crystal & symmetry & system & functional & remark & conduction band minimum below the vacuum level [eV] \\
\hline
ordered PbS$_{0.5}$Se$_{0.5}$(100) surface & P4/nmm & 8.6 Å slab & WC & - & 3.33 \\
ordered MoSe$_{0.5}$Te$_{1.5}$ & Pmn2$_{1}$ & 2D sheet, 1-layer & vdW-DF-C09 & doubtful & 3.67 \\